## Sc4Zn3Si in R-3m, neutral Sc_Zn (next to 8 Sc, 3 Si and 3 Zn), 32 atoms per supercell
DFT (PBEsol) results
density of states within about 0.4 eV of the Fermi level: 0.826 states/eV per atom

## La5Ni5Cu2 in C2/m, Sr substituting for La (11-fold site), 1 in 15
WC results
density of states within about 0.4 eV of the Fermi level: 0.699 states/eV per atom

## RhPdBi4 in P4/mmm
HSE06 hybrid DFT results
density of states within about 0.4 eV of the Fermi level: 0.375 states/eV per atom

## Ta2NbW3C6 in Cm, Mo substituting for W (site 2 of 3), 1 in 6
DFT-LDA results
density of states within about 0.4 eV of the Fermi level: 0.514 states/eV per atom

## Hf2Ta3Nb2C7 in R-3m
DFT (PBEsol) results
density of states within about 0.4 eV of the Fermi level: 0.292 states/eV per atom

## Ta3W4Cr in P4/mmm
HSE06 hybrid DFT results
density of states within about 0.4 eV of the Fermi level: 0.479 states/eV per atom

## MgPd6Ag5 in C2/m
DFT (PBEsol) results
density of states within about 0.4 eV of the Fermi level: 0.486 states/eV per atom

## Ba5Bi2P in P-1, neutral V_Ba (13-fold site), 32 atoms per supercell
rev-vdW-DF2 results
density of states within about 0.4 eV of the Fermi level: 0.401 states/eV per atom

## Mo3VSe7Te in Cm, As_Se (site 3 of 5), sublattice concentration 1/28
r2SCAN+D3(BJ) results
density of states within about 0.4 eV of the Fermi level: 0.415 states/eV per atom

## Ni3RhAl8 in Pm-3m
r2SCAN meta-GGA results
density of states within about 0.4 eV of the Fermi level: 0.435 states/eV per atom
energy of mixing from RhAl2 and NiAl2 in the Fm-3m structure: 5.423 meV/atom

## Zr4GaPN2 in P-6m2, C_N, sublattice concentration 1/8
HSEsol results
density of states within about 0.4 eV of the Fermi level: 0.212 states/eV per atom

## Ra2ScPtO6 in Fm-3m, neutral O vacancy, 40-atom cell
DFT (PBEsol) results
density of states within about 0.4 eV of the Fermi level: 0.582 states/eV per atom

## Pb2TiNbO6 in P4/mmm, Hf_Ti, sublattice concentration 1/4
HSE12s results
density of states within about 0.4 eV of the Fermi level: 0.254 states/eV per atom

## Cu2PdSn in Pmn21, neutral Pd_Sn, 32 atoms per supercell
BEEF-vdW results
density of states within about 0.4 eV of the Fermi level: 0.368 states/eV per atom

## Ag6Cu in I4/mmm, Cd_Ag (site 1 of 3), sublattice concentration 1/30
r2SCAN+SOC results
density of states within about 0.4 eV of the Fermi level: 0.264 states/eV per atom

## Ti2ZnN MAX phase, S_N, sublattice concentration 1/8
HSE06 hybrid DFT results
density of states within about 0.4 eV of the Fermi level: 0.395 states/eV per atom

## Ta2Mo3CrN6 in C2/m
MS-B86bl results
density of states within about 0.4 eV of the Fermi level: 0.393 states/eV per atom

## CuO in P42/mmc
r2SCAN meta-GGA results
remark: doubtful: a missing or small moment may come from starting with too little spin, or none
density of states within about 0.4 eV of the Fermi level: 0.568 states/eV per atom

## Ti2Zn5Sn in Pbam, Ag_Zn (site 3 of 3), sublattice concentration 1/20
DFT (PBEsol) results
density of states within about 0.4 eV of the Fermi level: 0.459 states/eV per atom

## Y5Al3C4 in P4/mbm, P_C (next to 1 Al), sublattice concentration 1/16
r2SCAN meta-GGA results
density of states within about 0.4 eV of the Fermi level: 0.275 states/eV per atom

## Nb3Mn8Ir in P3m1, neutral V_Mn (site 2 of 4), 36 atoms per supercell
r2SCAN meta-GGA results
remark: doubtful
density of states within about 0.4 eV of the Fermi level: 0.927 states/eV per atom
spin polarisation near the Fermi level: 13.19 %
net spin moment of the cell: 28.05 μB
largest spin moment on one atom: 2.840 μB

## Y2Ni4SnGe3 in P-4m2
DFT (PBEsol) results
density of states within about 0.4 eV of the Fermi level: 0.571 states/eV per atom

## GaAl5 in P-6m2, Cu_Ga, sublattice concentration 1/4
r2SCAN meta-GGA results
remark: doubtful
density of states within about 0.4 eV of the Fermi level: 0.334 states/eV per atom

## YFe4Ni8 in C2/m
N12 results
density of states within about 0.4 eV of the Fermi level: 1.137 states/eV per atom
spin polarisation near the Fermi level: -51.20 %
largest spin moment on one atom: 2.383 μB